DFT results

When LaLuP2 (space group P4/mmm, #123) is calculated with mBEEF, the formation enthalpy is -1.6 eV/atom.
We ran DFT (LDA) on ScIrGa2 (space group Cmcm, #63) and found that its DOS within ~0.2 eV of E_F is 0.610 states/eV per atom.
When Al2Ga2GeSb2Te (space group C2) is calculated with DFT-HSE06, the cell volume per atom is 28 Å3/atom.
When MoCuAl2 (space group P4/mmm, #123) is calculated with SCAN (remark: doubtful: it includes the strain energy of another functional's geometry), the formation enthalpy is -0.3 eV/atom.